Simulation summary

With HSE06 ΔSCF on r²SCAN+rVV10 geometries, we obtain for a surface Cu atom (bonded to O; 3.0 Å below the adsorbate-free surface's top heavy atom; one of 3 alike) beside reacted GaEt3 (split into C4H10Ga (on O) and C2H5CuO (with CuO from the slab, with no bond to the surface)) on bare (111) face of Cu2O (adsorbed at a surface density of 0.81 × 10¹⁴ per cm²) (remark: its lab check passed, but had no case like this; another termination may be more stable; the surface is metastable, as it has a lower form; includes a rearrangement of the slab; other products may be lower; less sure for a transition metal in a compound) a ΔBE(Cu 2p3/2) vs. the substrate peak of -0.03 eV.